With r²SCAN+rVV10, we obtain for layered hexagonal GaN co-doped with 4.17 cat% Mg and 2.08 cat% Nb, held flat (stress-free, one quasi-random Ga45Mg2NbN48 cell) a mean Ga charge state from Bader partitioning, positive for electron loss of 1.70 e, a mean Mg charge state from Bader partitioning, positive for electron loss of 1.71 e, a mean Nb charge state from Bader partitioning, positive for electron loss of 2.40 e and a mean N charge state from Bader partitioning, positive for electron loss of -1.72 e.
With r²SCAN+rVV10, we obtain for polar orthorhombic (Pca21) ZrO2 with Ga on 6.25% of the cation sites and compensating vacancies on 1.56% of the O sites ((111) film at +3% biaxial strain, one quasi-random Zr30Ga2O63 cell) (remark: the polar phase is strongly distorted) a mean Ga charge state from Bader partitioning, positive for electron loss of 2.00 e, a mean Zr charge state from Bader partitioning, positive for electron loss of 2.69 e and a mean O charge state from Bader partitioning, positive for electron loss of -1.34 e.
With r²SCAN+rVV10, we obtain for Y-doped layered hexagonal GaN (8.33% of cation sites, layers held flat) (clamped to the wurtzite phase's (0001) plane at -1% biaxial strain, one quasi-random Ga44Y4N48 cell) a mean Ga charge state from Bader partitioning, positive for electron loss of 1.67 e, a mean Y charge state from Bader partitioning, positive for electron loss of 2.01 e and a mean N charge state from Bader partitioning, positive for electron loss of -1.70 e.
With r²SCAN+rVV10, we obtain for wurtzite GaN:Sc with 33.3% cation substitution and Sc columns running along the c axis (stress-free, Ga32Sc16N48 cell) a mean Ga charge state from Bader partitioning, positive for electron loss of 1.64 e, a mean Sc charge state from Bader partitioning, positive for electron loss of 1.90 e and a mean N charge state from Bader partitioning, positive for electron loss of -1.73 e.
With r²SCAN+rVV10, we obtain for Ga-doped rocksalt Al0.67Sc0.33N with 50% of the cation sites substituted (stress-free, one quasi-random Ga24Sc16Al8N48 cell) a mean Ga charge state from Bader partitioning, positive for electron loss of 1.71 e, a mean Sc charge state from Bader partitioning, positive for electron loss of 1.91 e, a mean Al charge state from Bader partitioning, positive for electron loss of 2.52 e and a mean N charge state from Bader partitioning, positive for electron loss of -1.91 e.
Calculations on wurtzite GaN alloyed with B at 8.33% of the cation sites ((0001) film at +3% biaxial strain, one quasi-random Ga44B4N48 cell) with r²SCAN+rVV10 yield a mean Ga charge state from Bader partitioning, positive for electron loss of 1.65 e, a mean B charge state from Bader partitioning, positive for electron loss of 2.17 e and a mean N charge state from Bader partitioning, positive for electron loss of -1.69 e.
Calculations on sphalerite-structure GaN:(Mg,Si) with 16.7 at.% Mg and 16.7 at.% Si relative to all cations (stress-free, one quasi-random Ga32Mg8Si8N48 cell) with r²SCAN+rVV10 yield a mean Ga charge state from Bader partitioning, positive for electron loss of 1.65 e, a mean Si charge state from Bader partitioning, positive for electron loss of 3.14 e, a mean Mg charge state from Bader partitioning, positive for electron loss of 1.69 e and a mean N charge state from Bader partitioning, positive for electron loss of -1.90 e.
Calculations on zinc blende Ga0.75Sc0.25N doped with 12.5% B on the cation sites (stress-free, one quasi-random Ga30Sc12B6N48 cell) with r²SCAN+rVV10 yield a mean Ga charge state from Bader partitioning, positive for electron loss of 1.62 e, a mean Sc charge state from Bader partitioning, positive for electron loss of 1.88 e, a mean B charge state from Bader partitioning, positive for electron loss of 2.23 e and a mean N charge state from Bader partitioning, positive for electron loss of -1.76 e.
With r²SCAN+rVV10, we obtain for polar orthorhombic (Pca21) Hf0.5Zr0.5O2 with Ga on 6.25% of the cation sites and compensating vacancies on 1.56% of the O sites (clamped to the polar phase's (111) plane at -1% biaxial strain, in its own lowest orientation, one quasi-random Hf15Zr15Ga2O63 cell) a mean Ga charge state from Bader partitioning, positive for electron loss of 2.01 e, a mean Hf charge state from Bader partitioning, positive for electron loss of 2.73 e, a mean Zr charge state from Bader partitioning, positive for electron loss of 2.69 e and a mean O charge state from Bader partitioning, positive for electron loss of -1.35 e.
Calculations on sphalerite-structure GaN:(Mg,Ti) with 8.33 at.% Mg and 8.33 at.% Ti relative to all cations (stress-free, one quasi-random Ga40Mg4Ti4N48 cell) with r²SCAN+rVV10 yield a mean Ga charge state from Bader partitioning, positive for electron loss of 1.65 e, a mean Ti charge state from Bader partitioning, positive for electron loss of 2.03 e, a mean Mg charge state from Bader partitioning, positive for electron loss of 1.69 e and a mean N charge state from Bader partitioning, positive for electron loss of -1.68 e.
With r²SCAN+rVV10, we obtain for Sc-doped layered hexagonal GaN (50% of cation sites, layers held flat) (clamped to the wurtzite phase's (0001) plane at -3% biaxial strain, one quasi-random Ga24Sc24N48 cell) a mean Ga charge state from Bader partitioning, positive for electron loss of 1.66 e, a mean Sc charge state from Bader partitioning, positive for electron loss of 1.86 e and a mean N charge state from Bader partitioning, positive for electron loss of -1.76 e.
Calculations on zinc blende GaN doped with 16.7% Er on the cation sites (stress-free, one quasi-random Ga40Er8N48 cell) with r²SCAN+rVV10 yield a mean Ga charge state from Bader partitioning, positive for electron loss of 1.63 e, a mean Er charge state from Bader partitioning, positive for electron loss of 1.90 e and a mean N charge state from Bader partitioning, positive for electron loss of -1.67 e.